DFT results

crystal  symmetry  system  method  remark  result
ThPtSb3  Pbcm  (101) surface  r²SCAN  -  work function φ 4.24 eV
Mn<sub>2</sub>GeO<sub>6</sub>  C2/m  -  HSE  -  atomic volume 10.5 Å^3/atom
Al<sub>2</sub>MgSiP<sub>4</sub>  Pmc2<sub>1</sub>  -  Boltzmann equation in r2SCAN+rVV10  -  proportion of κ<sub>L</sub> due to wave-like phonon tunnelling at room temperature (Boltzmann equation, r2SCAN) 1.26 %; κ<sub>L</sub> anisotropy (max/min) at room temperature from the r²SCAN phonon BTE 1.07; r2SCAN BTE phonon thermal conductivity κ<sub>ph</sub> in the direction of poorest heat conduction at room temperature 28.04 W m-1 K-1; mean ratio of phonon line width to phonon frequency at room temperature (DFT-BTE, r2SCAN) 0.44 %; average lattice thermal conductivity at room temperature (r2SCAN+rVV10) 29.2 W m-1 K-1
Ta<sub>2</sub>B<sub>2</sub>C  R-3m  -  linear response in r2SCAN  -  electron-phonon coupling constant λ 0.68
TcW<sub>3</sub>  Fm-3m  -  r²SCAN  -  atomic volume 15.5 Å^3/atom
Ru<sub>2</sub>Tc<sub>2</sub>C  P6<sub>3</sub>/mmc  -  time-dependent r2SCAN  -  TDDFT principal electron energy-loss peak position 29.9 eV
Si<sub>8</sub>Sb<sub>6</sub>As<sub>8</sub>Te<sub>9</sub>  P312  -  r2SCAN+D4  -  formation energy -0.11 eV atom⁻¹
karrooite (Ti<sub>2</sub>MgO<sub>5</sub>)  -  (023) surface  r²SCAN  -  E<sub>surf</sub> 0.87 J m-2
In<sub>3</sub>Au<sub>5</sub>RhLa<sub>3</sub>  P3m1  -  r2SCAN, from the optical spectrum  -  Drude plasma energy ħω_p 4.24 eV
Th<sub>3</sub>BiTe<sub>2</sub>  P-3m1  -  r²SCAN  -  ω<sub>log</sub> (r2SCAN) 10.5 meV; electron–phonon coupling constant times mean square phonon energy in r2SCAN 27 meV²
PbMg<sub>4</sub>GeV<sub>2</sub>O<sub>12</sub>  I2<sub>1</sub>2<sub>1</sub>2<sub>1</sub>  -  r²SCAN  -  mass density 4.71 g cm⁻³; cohesive energy E<sub>c</sub> 5.40 eV atom⁻¹
Al5AsP4  I-4  carriers: electrons  PBEsol, with HSE06's band energies  -  acoustic-mode share of the resistance to electron transport, to the nearest 5 percent 15 %; m*<sub>DOS</sub> (electrons, HSE06 bands) 0.74 m_0; valley factor for conduction electrons 3.3
rubidium osmium oxide (RbOsO4)  No. 88  -  r²SCAN  -  magnetic moment per atom 0.00 μB per atom
Al<sub>15</sub>Co<sub>17</sub>  P4/mmm  -  r²SCAN  -  mass density 6.44 g cm⁻³; decomposition energy ΔE<sub>d</sub> (compound minus competing phases) 11 meV per atom; cohesive energy E<sub>c</sub> 4.69 eV atom⁻¹; DOS at the Fermi level 0.34 per eV per atom
DyTcB2  Pnma  -  r2SCAN+rVV10  4f moments left out  magnetic moment per atom 0.00 μB per atom
Na2LiTaNb2O6  R3m  -  r²SCAN  -  atomic volume 10.4 Å^3/atom